Computed values

Calculations on Hf4C3Se in Cmmm with MACE-MPA-0 (machine-learned potential) yield a volume of 14.2 Å³/atom.
Calculations on Cr3Au5 in Cmmm with MS1 (remark: not the ground state; doubtful: it includes the strain energy of another functional's geometry) yield a formation energy of 0.02 eV/atom.
Calculations on MoRh6Sn in P4/mmm (-2% biaxial strain in the (001) plane) with r2SCAN yield a volume of 14.3 Å³/atom.
With HSE06, we obtain for AgMnTiS4 in Imma (-1.5% biaxial strain in the (001) plane) (remark: doubtful) a calculated band gap of 0.27 eV.